{"formula": "In₃PAsSb(010) surface", "sg": "No. 8", "case": "t_film = 6.6 Å", "xc": "HSE", "electron affinity [eV]": 4.23}
{"formula": "ScNbInC", "sg": "P63mc", "case": "neutral Nb-on-In antisite, 32-atom cell, from the pure elements", "xc": "GGA-PBE", "formation energy [eV]": 1.88}
{"formula": "hcp Al", "case": "In_{Al} center, 1.39% In doping", "xc": "r2SCAN+rVV10", "remark": "doubtful", "density of states within about 0.4 eV of the Fermi level [states/eV per atom]": 0.460}
{"formula": "hexagonal-diamond Ge", "sg": "P63/mmc", "case": "(0001) surface, 6.7 Å film, hydrogen-capped", "xc": "rSCAN", "ionization potential [eV]": 4.75}